near-interface Zn_Si in an a-SiO₂/a-InGaZnO₄ stack, 4-coordinated site (all O) in amorphous SiO₂, 5.3 Å away from interface 1 / r2SCAN meta-GGA (remark: one site in one model; one charge is only metastable; the same calculation in HSE06 missed its lab check) / (-1/-2) charge transition level above the VBM of amorphous InGaZnO₄: 1.94 eV
interstitial O near the a-HfO₂/a-InGaZnO₄ interface, d = 0.0 Å from interface 1 into the a-HfO₂, bonded to 2 O (charge +2), bonded to 1 Ga, 1 Hf and 1 Zn (charge -2) / HSE06 hybrid DFT (remark: one site in one model; one charge is only metastable; includes a wider rearrangement of the stack; the defect moves or rebonds away from this site; this method missed its lab check) / (0/-1) charge transition level above the VBM of amorphous InGaZnO₄: 3.12 eV / (0/-1) charge transition level below the CBM of amorphous InGaZnO₄: -0.50 eV / (0/-1) charge transition level above the VBM of amorphous HfO₂: 2.86 eV / (0/-1) charge transition level below the CBM of amorphous HfO₂: 2.70 eV